Simulation summary

## GaN, V$_{\mathrm{Ga}}$–O$_{\mathrm{N}}$ pair, charge -1, spin 1/2, about C1 symmetry, nucleus: Ga with 4 N at 1.92 to 1.95 Å, 1.93 Å from the atom with the most spin
DD-PBE0 on HSE06 geometries results
remark: the isotropic part lacks core polarization
isotropic hf interaction constant a of ⁶⁹Ga: -91.8 MHz
anisotropic part (A∥ − a$_{iso}$)/2 of the ⁶⁹Ga hyperfine interaction: 3.39 MHz